Computed values

| compound | symmetry | system | theory | result |
|---|---|---|---|---|
| HfTi3Si2Ge2 | Pm | - | GGA-PBE | cell parameter a 5.173 Å; unit cell dimension b 3.683 Å; cell length c 7.280 Å; conventional unit cell angle β 110.8 degrees |
| Al2PAs | R3m | Pb substituting for Al (next to 3 As and 1 P), under +0.5% of biaxial strain in the (0001) plane ({111} on the underlying cubic axes), 1 in 14 | PBE+D3 | substitutional energy 2.38 eV |